Simulation summary

NH2/NH-terminated amorphous Si3N4 (4.3 NH2/nm², 4.3 NH/nm²), reaction N-H* + Ru(cymene)(chd) → N-Ru(cymene)(chd·H)* (Ru(cymene)(chd) = (1,3-cyclohexadiene)(p-cymene)ruthenium), 1.16 nm² surface unit cell, gas-phase pressure of 10 Pa by transition-state theory on HSE06-D3(BJ)//r²SCAN+rVV10 (remark: r2SCAN+rVV10 missed its lab check on sticking probabilities; a lower path may exist; crowded by its periodic images; its edge-sharing tetrahedra may be unusually reactive; one patch of a glass that a learned potential made; the product can fall back, so it assumes a further step that takes 1 s; the slab has a lower form) → base-10 logarithm of the per-site net rate in s⁻¹ at 150 °C, assuming no competing reactions -12.7, base-10 logarithm of the per-site net rate in s⁻¹ at 250 °C, assuming no competing reactions -13.1, base-10 logarithm of the per-site net rate in s⁻¹ at 350 °C, assuming no competing reactions -13.4, base-10 logarithm of the per-site net rate in s⁻¹ at 450 °C, assuming no competing reactions -13.6
methylated amorphous SiO2 with 2.8 Si-CH3/nm² and 1.4 OH/nm² (model of SiOCH), reaction OH* + OctPO3H2 → C8H18O3P* + H2O (OctPO3H2 = octylphosphonic acid), 2.90 nm² surface unit cell, gas-phase pressure of 10 Pa by transition-state theory on optB88-vdW//r²SCAN+rVV10 (remark: r2SCAN+rVV10 missed its lab check on sticking probabilities; one patch of a glass that a learned potential made; the slab may have a lower form) → base-10 logarithm of the per-site net rate in s⁻¹ at 150 °C, assuming no competing reactions 1.5, base-10 logarithm of the per-site net rate in s⁻¹ at 250 °C, assuming no competing reactions 2.5, base-10 logarithm of the per-site net rate in s⁻¹ at 350 °C, assuming no competing reactions 1.4, base-10 logarithm of the per-site net rate in s⁻¹ at 450 °C, assuming no competing reactions 0.5
bare Ru(0001), reaction Ru(EtCp)(dmpd) → C14H19Ru* + H* (by C-H scission; Ru(EtCp)(dmpd) = (2,4-dimethylpentadienyl)(ethylcyclopentadienyl)ruthenium), 1.01 nm² cell, gas at 10 Pa by transition-state theory on optB88-vdW//r²SCAN+rVV10 (remark: r2SCAN+rVV10 missed its lab check on sticking probabilities; a lower path may exist; assumes that the H is carried off; crowded by its periodic images; the adsorbed molecule has a nearly broken bond) → base-10 logarithm of the per-site net rate in s⁻¹ at 150 °C, assuming no competing reactions -3.4, base-10 logarithm of the per-site net rate in s⁻¹ at 250 °C, assuming no competing reactions 0.0, base-10 logarithm of the per-site net rate in s⁻¹ at 350 °C, assuming no competing reactions 2.4, base-10 logarithm of the per-site net rate in s⁻¹ at 450 °C, assuming no competing reactions 3.8
clean Mo(110), reaction BuCHCH2 → C6H11* + H* (by C-H scission; BuCHCH2 = 1-hexene), 1.12 nm² surface unit cell, gas-phase pressure of 10 Pa by transition-state theory on rev-vdW-DF2//r²SCAN+rVV10 (remark: this method missed its lab check on sticking probabilities) → base-10 logarithm of the per-site net rate in s⁻¹ at 150 °C, assuming no competing reactions 4.4, base-10 logarithm of the per-site net rate in s⁻¹ at 250 °C, assuming no competing reactions 4.4, base-10 logarithm of the per-site net rate in s⁻¹ at 350 °C, assuming no competing reactions 4.4, base-10 logarithm of the per-site net rate in s⁻¹ at 450 °C, assuming no competing reactions 4.3
a-Al2O3 with a surface OH coverage of 7.2 per nm², reaction O-[C4H12NSi]* + MoOF4 → O-MoOF3* + [C4H12NSi]F at a full inhibitor layer of bis(dimethylamino)dimethylsilane (bound by SiMe2(NMe2)2 + H* → SiC4H12N* + C2H7N; 1.8 per nm²), 1.11 nm² surface unit cell, gas-phase pressure of 10 Pa by transition-state theory on HSE06-D3(BJ)//r²SCAN+rVV10 (remark: not checked against measurements; from a constrained structure, not a true saddle; one patch of a glass that a learned potential made; other bonds change too; the slab has a lower form; with estimated vibrations) → base-10 logarithm of the per-site net rate in s⁻¹ at 250 °C, assuming no competing reactions -5.6, base-10 logarithm of the per-site net rate in s⁻¹ at 400 °C, assuming no competing reactions -4.4, base-10 logarithm of the per-site net rate in s⁻¹ at 550 °C, assuming no competing reactions -3.6
a-HfO2 with a surface OH coverage of 6.7 per nm², reaction O-H* + HfCp2Cl2 → O-Hf(C5H5)Cl2* + CpH (HfCp2Cl2 = dichlorobis(cyclopentadienyl)hafnium), 1.19 nm² surface unit cell, gas-phase pressure of 10 Pa by transition-state theory on ωB97M-V//r²SCAN+rVV10 (remark: r2SCAN+rVV10 missed its lab check on sticking probabilities; one patch of a glass that a learned potential made; with estimated vibrations) → base-10 logarithm of the per-site net rate in s⁻¹ at 150 °C, assuming no competing reactions 1.4, base-10 logarithm of the per-site net rate in s⁻¹ at 250 °C, assuming no competing reactions 3.0, base-10 logarithm of the per-site net rate in s⁻¹ at 350 °C, assuming no competing reactions 2.4, base-10 logarithm of the per-site net rate in s⁻¹ at 450 °C, assuming no competing reactions 1.8
clean W(110), reaction [C4H10O3P]H* + Hf(NEtMe)4 → [C4H10O3P]Hf(NEtMe)3* + HNEtMe (Hf(NEtMe)4 = tetrakis(ethylmethylamido)hafnium) at a full inhibitor layer of butylphosphonic acid (bound by BuPO3H2 → PC4H10O3* + ½ H2; 5.4 per nm²), less one molecule per cell,, 1.48 nm² surface unit cell, gas-phase pressure of 10 Pa by transition-state theory on rev-vdW-DF2//r²SCAN+rVV10 (remark: not checked against measurements; a chelated product may be lower; a higher saddle may lie on the way; a product has no bond to the surface, and might desorb; an unconfirmed saddle; the reference layer relaxed to a lower form; the separated products may be too high; with estimated vibrations) → base-10 logarithm of the per-site net rate in s⁻¹ at 150 °C, assuming no competing reactions -11.6, base-10 logarithm of the per-site net rate in s⁻¹ at 250 °C, assuming no competing reactions -10.7, base-10 logarithm of the per-site net rate in s⁻¹ at 350 °C, assuming no competing reactions -10.1